Simulation summary

| Compound | Functional | Remark | Adatom migration barrier for hopping in the most favorable direction [eV] |
|---|---|---|---|
| one Zn atom adsorbed on the (0001) face of Ru whose fcc hollows are saturated with H | rev-vdW-DF2 | the same calculation in r2SCAN+rVV10 missed its lab check on barriers | 0.098 |